germanium telluride (111) (Fm-3m) on a gallium arsenide (111)B (F-43m) substrate, coincidence cell 3 by r²SCAN+rVV10 -> separation work 0.947 J/m², minimum interfacial distance 2.49 Å, interface dipole (ID) -0.252 eV
gold (111) (Fm-3m) contact to yttrium oxyfluoride (0001) (R-3m) by r²SCAN+rVV10 with HSE06 band edges (remark: this method failed a lab check: a barrier's change between two metals on one substrate) -> Ec − EF at the interface 3.89 eV, EF − Ev at the interface 2.77 eV